Q: What does rSCAN give for LiNa2VSe4 (I-42m)?
A: The reciprocal of the direction-averaged inverse hole effective mass is 0.740 m₀.

Task: estimate the r²SCAN+D3(BJ) result for C6H16B2Cl4N2 (P-1, #2) (remark: doubtful).
Answer: reciprocal of the direction-averaged inverse hole effective mass 3.171 m₀